Simulation summary

cubic BAs [F-43m], Ge migration by the interstitial mechanism, path: the lowest for long-range travel, charge 0 by r²SCAN (remark: not checked against measurements) -> ΔP_min, lowest principal value of the transition-state elastic dipole tensor less the orientational average of the ground-state one (P > 0 for expansion) -12.3 eV, second-largest eigenvalue of the migration dipole tensor P_sad − ⟨Pgs⟩, ground state averaged over its orientations, positive sign for dilation -7.0 eV, maximum eigenvalue of the elastic dipole difference P_saddle − ⟨Pgs⟩, with ⟨ ⟩ the average over orientations (positive = expansive) 10.9 eV
polar orthorhombic ZrO₂ (space group 29) with a cation-site Sn fraction of 6.25%, in-plane lattice fixed to the polar phase's (001) plane at +2% biaxial strain, most stable orientation of this phase, one Zr₃₀Sn₂O₆₄ special quasirandom structure by r2SCAN+rVV10 (remark: not checked against measurements) -> energy above the polar Pca2_1 film -12.0 meV per formula unit
bare Si(100), with buckled dimers (p(2×2)), band of the bend of CH bonded to two C and Hf (mixed with the skeletal bend at CH bonded to two C and Hf; the 6th highest in wavenumber of 6 such; 4 modes per cell) at the reacting site after the step HfCp(NMe2)3 → Hf(C5H5)(NMe2)2* + NMe2*, 1.2 nm² cell by rev-vdW-DF2 (remark: not checked against measurements; the product may have lower forms) -> infrared intensity per cell for polarization perpendicular to the surface 7.6 km/mol
zinc-blende GaAs [F-43m], As on Ga's site next to Ga on As's site, charge -1, spin 1/2, about C3v symmetry, nucleus: Ga with 1 Ga at 2.39 Å and 3 As at 2.47 to 2.50 Å, 4.63 Å from the atom with the most spin, mean of 3 alike by DD-PBE0 on HSE06 geometries (remark: this charge is never the stable one) -> net unpaired spin inside the atomic Voronoi polyhedron 0.003 electrons
polar orthorhombic (Pca21) HfO₂ with Ca on 3.12% of the cation sites and Mo on 3.12% of the cation sites, zero external stress, single Hf₃₀CaMoO₆₄ SQS cell, concerted ferroelectric switching via tetragonal geometry by LDA (remark: the same calculation in r2SCAN+rVV10 missed its lab check; real films switch at far lower fields) -> intrinsic coercive field for forward switching, from the steepest slope of the energy path 15.5 MV/cm, ideal coercive field from the steepest point of the switching energy profile, backward 14.2 MV/cm
AlN, Ca-Ge pair (Ca_Al–Ge_Al), ground-state configuration in each charge state by HSE06 (remark: not checked against measurements) -> lowest principal value of the elastic dipole tensor for q = +1, EF = E_VBM (positive = expansive) 13.6 eV, intermediate principal value of the elastic dipole tensor (positive = expansive) for charge state +1, Fermi level at the VBM 15.2 eV, largest eigenvalue of the defect force-dipole tensor at charge +1, with the Fermi level at the valence band edge (positive when the defect expands the lattice) 20.3 eV
gas-phase conversion of SiH(CH₃)₃ to SiHBr(CH₃)₂ via protonolysis by HBr with release of CH₄ by ωB97M-V//ωB97X-D3(BJ) (remark: this method missed its lab check on activation energies) -> activation enthalpy at 298 K relative to the separated reactants on the singlet surface 134.8 kJ mol⁻¹
amorphous In-Zn oxide (In:Zn = 1:2), O atom (bonded to 1 In and 3 Zn; 3.25 Å from the defect) at an O vacancy with two H 4.3 Å away (charge 0; as two H on metals; the missing O was bonded to 4 In; the metals nearest to the vacant site are In at 2.2 Å, In at 2.7 Å, In at 2.7 Å, In at 2.9 Å and Zn at 3.0 Å) by r²SCAN (remark: not checked against measurements; a learned potential made the glass; includes a lasting rearrangement of the glass; with the core hole its sign may differ) -> O 1s binding energy shift in the initial-state approximation, relative to the O mean in the pristine film 0.29 eV, change in the atom's initial-state O 1s binding energy on introducing the defect -0.03 eV